{"compound": "BeO", "space_group": "I4/m", "method": "DFT-r2SCAN", "average Bader volume of Be [Å^3]": 1.4, "average Bader volume of O [Å^3]": 14.5}
{"compound": "V₃Fe₂", "space_group": "P4/mmm, No. 123", "method": "DFT-r2SCAN", "average Bader volume of V [Å^3]": 11.4, "average Bader volume of Fe [Å^3]": 14.7}
{"compound": "Mg₂Cu₂In", "space_group": "C2/m, No. 12", "method": "DFT-r2SCAN", "average Bader volume of Mg [Å^3]": 6.8, "average Bader volume of Cu [Å^3]": 23.2, "average Bader volume of In [Å^3]": 27.9}
{"compound": "Rb₂FeO₄", "space_group": "Pnma, No. 62", "method": "r2SCAN+U", "average Bader volume of Rb [Å^3]": 25.0, "average Bader volume of Fe [Å^3]": 7.5, "average Bader volume of O [Å^3]": 17.5}